First-principles data

Ca6SO2I6 in P-31m by HSE06+D3(BJ) (remark: without LO-TO splitting) → highest zone-center phonon 327 cm-1